Calculated properties

[r²SCAN+rVV10, harmonic] half-Heusler LiZnSb: r²SCAN maximum phonon frequency ω_max = 337 cm^-1, largest-magnitude imaginary frequency in the r2SCAN phonon spectrum (shown as negative, 0 if none) = 0 cm^-1, frequency of the lowest-lying optic mode at the Brillouin-zone centre (r²SCAN, imaginary taken as negative) = 155 cm^-1, Sb phonon band center from r2SCAN = 114 cm^-1, square root of the one-axis MSD of antimony atoms at 298 K from vdW-corrected r²SCAN = 0.101 Å
[r²SCAN+rVV10, harmonic] cubic LiMgSb (F-43m, #216): r²SCAN maximum phonon frequency ω_max = 358 cm^-1, largest-magnitude imaginary frequency in the r2SCAN phonon spectrum (shown as negative, 0 if none) = 0 cm^-1, frequency of the lowest-lying optic mode at the Brillouin-zone centre (r²SCAN, imaginary taken as negative) = 222 cm^-1, Sb phonon band center from r2SCAN = 106 cm^-1, one-dimensional root-mean-square displacement of antimony at 0 K from r2SCAN = 0.0397 Å, r²SCAN average force constant of antimony = 100 N/m